revPBE run on CaMnTe2 (C2/m, monoclinic), uniaxial [010] strain of -2.25% finished: largest spin moment on one atom = 4.166 μB
LAK run on TiTaO4 (I41md) finished: largest spin moment on one atom = 0.838 μB